## ZnBeTe2 (I-42d)
r2SCAN+rVV10 results
net spin moment: 0.00 μB/atom